Calculated properties

LDA run on ordered Zn0.5Hg0.5Se0.5Te0.5 [C2, No. 5] (remark: doubtful: it includes the strain energy of another functional's geometry) finished: alloy formation enthalpy from the I-42m parent compounds Hg2SeTe and Zn2SeTe = 7.033 meV atom⁻¹